First-principles data

formula; symmetry; case; theory; remark; result
Ga₄GeC₄(202̄1) surface; P6₃mc, no. 186; -; r2SCAN; may be polar; γ_surf 1.63 J/m²
Hg₃CdTe₄; P4̄3m, no. 215; point defect Bᵢ; r2SCAN+rVV10; -; "relaxation volume of one B interstitial 12.4 Å3; change in total magnetization of the cell upon insertion of one B atom 0.00 μB"
Pr7Ni3; P63mc; -; r2SCAN; -; formation energy -0.15 eV per atom
Mg₅NbRh₆(101̄2) surface; P3̄m1, no. 164; -; r2SCAN; -; workfunction 3.83 eV